First-principles data

Task: estimate the mBEEF result for RhNiCu₄ in P4/mmm, #123.
Answer: density of states within about 0.2 eV of the Fermi energy 0.781 states/eV per atom

Task: estimate the SevenNet-0 (machine-learned potential) result for a neutral H interstitial in CuPbAsS3 in Pmn21 (24-atom cell, from the pure elements).
Answer: ΔEf 0.30 eV

Task: estimate the vdW-DF3-opt1 result for a neutral missing Rh atom in Mg₂TiRh₄In in P4/mmm, #123 (32-atom supercell, referenced to the pure elements) (remark: doubtful: it includes the strain energy of another functional's geometry).
Answer: ΔEf 1.87 eV

Task: estimate the HISS result for the (110) surface of Al2NP in Pmc21 (9.0 Å film).
Answer: ionization potential (IP) 6.08 eV

Q: What does HSEsol give for a neutral Ar interstitial defect in ordered ZrTiGe₀.₅Si₀.₅ in P4mm, #99 (24-atom simulation cell)?
A: The density of states within about 0.4 eV of the Fermi energy is 0.532 states/eV per atom.

Task: estimate the GGA-PBEsol result for BaMg2AgZn in I4mm.
Answer: C33 51.03 GPa, C44 19.34 GPa and ν (Hill average) 0.387

Q: What does r2SCAN meta-GGA give for MgCu₂SiTe₂S₂ in Pmn2₁, #31?
A: The atomic volume is 22.8 Å³ per atom.

Task: estimate the HSE06 hybrid DFT result for SrPdNiGa₅(010) surface in Imm2, #44 (14.2 Å thick film).
Answer: calculated VBM–CBM gap 0.00 eV

Q: What does EAM (force field) give for Ti₃AuAl₂(010) surface in Cmmm, #65 (17.6 Å thick film)?
A: The surface energy per unit area is 1.05 J m⁻².

Q: What does GGA-PBEsol give for the (11-20) surface of Np2NSb in R-3m (10.0 Å film)?
A: The net magnetic moment μ is 1.96 Bohr magnetons per atom.

Task: estimate the r2SCAN meta-GGA result for Bi substituting for Zn (site 1 of 2) in black ZnP₂ (1/16 substitution).
Answer: substitution energy 3.79 eV

Task: estimate the r²SCAN+rVV10 result for a 2D form of PbSnSSe in Pm, #6 (1 monolayer) (remark: doubtful).
Answer: CBM depth below vacuum 4.05 eV

Task: estimate the r2SCAN meta-GGA result for MgIn₄Ga₄(001) surface in I4/mmm, #139 (9.4 Å thick film).
Answer: vacuum work function 4.01 eV

Task: estimate the PBEsol+D3(BJ) result for the (010) surface of InAl3P3As in Cm (9.9 Å film).
Answer: ionization potential (IP) 5.51 eV

Q: What does r2SCAN meta-GGA give for YCu₂As₂(112̄0) surface in P3̄m1, #164 (8.1 Å thick film)?
A: The vacuum work function is 4.42 eV.

Task: estimate the r2SCAN meta-GGA result for AlPd11Sn4 in P4/mmm (middle pair) (remark: doubtful).
Answer: E_int of the pair (< 0 for attraction) 1.032 eV

Task: estimate the HSE06 hybrid DFT result for MgCd₂S₃(101̄0) surface in P3̄m1, #164 (6.5 Å thick film).
Answer: calculated VBM–CBM gap 1.65 eV

Task: estimate the r2SCAN meta-GGA result for a (100)-cut slab of MgAg₂Cu (thickness ≈ 10 Å, indexed as {110} in the underlying tetragonal cell, Au substituted for the outermost Ag).
Answer: density of states within about 0.2 eV of the Fermi energy 0.324 states/eV per atom

Q: What does DD-r²SCANH give for Zn substituting for Ag in Ag2PtF6 in R-3 (1 in 8) (remark: doubtful: the k-mesh, or the interpolation on it, may be too coarse)?
A: The calculated energy gap between occupied and unoccupied states is 0.617 eV.

Q: What does vdW-DF2 give for FrCuF₃(100) surface in I4/mcm, #140 (6.6 Å thick film)?
A: The surface energy per unit area is 0.29 J m⁻².

Task: estimate the HISS result for Co₃Ga₂SnGe in C2/c, #15.
Answer: calculated VBM–CBM gap 0.00 eV

Task: estimate the MGGAC result for Bi₂SbTe(112̄0) surface in R3̄m, #166 (11.5 Å thick film).
Answer: vacuum work function 4.29 eV

Q: What does vdW-DF-cx give for Sr2SiO4 in Fddd (remark: doubtful)?
A: The directionally averaged hole effective mass (harmonic mean) is 2.250 m_0.

Q: What does r²SCAN+D3(BJ) give for tolbachite (CuCl₂) in C2/m, #12?
A: The avg. interlayer spacing is 5.697 Å.

Q: What does HSE06 hybrid DFT give for Sn substituting for Ge in CdZnGeO4 in I212121 (1 in 4)?
A: The calculated largest energy gap near the Fermi level is 3.046 eV and the calculated energy gap between occupied and unoccupied states is 3.046 eV.

Task: estimate the MACE-MPA-0 (machine-learned potential) result for VIr8 in I4/mmm.
Answer: ΔHf -0.20 eV atom⁻¹

Q: What does evGW0@PBEsol give for a 2D form of Bi₂S₂Te in R3m, #160 (2L)?
A: The calculated VBM–CBM gap is 0.86 eV.

Task: estimate the HSEsol result for Pt₂PdAl in Fmmm, #69.
Answer: density of states within about 0.4 eV of the Fermi energy 0.411 states/eV per atom

Q: What does DD-RSH-CAM give for Te substituting for Se (site 3 of 3) in ordered Mg₀.₅Zn₀.₅S₀.₆₂₅Se₀.₃₇₅ in P3m1, #156 (1/9 substitution)?
A: The calculated largest energy gap near the Fermi level is 3.352 eV and the calculated energy gap between occupied and unoccupied states is 3.352 eV.

Task: estimate the r2SCAN meta-GGA result for Ti₄AgZn in P4/mmm, #123.
Answer: C33 146.5 GPa, C44 101.8 GPa, ν (Hill average) 0.290, polycrystalline longitudinal sound velocity 5.754 km s⁻¹, vt (polycrystal) 3.131 km s⁻¹ and Debye temperature from elastic constants 407.8 K

Q: What does HSE06 hybrid DFT give for ScPdIn₂ in Cmcm, #63?
A: The density of states within about 0.2 eV of the Fermi energy is 0.329 states/eV per atom.

Q: What does HSE06 hybrid DFT give for Zr₂NiGe₂ in C2/m, #12?
A: The density of states within about 0.2 eV of the Fermi energy is 0.391 states/eV per atom.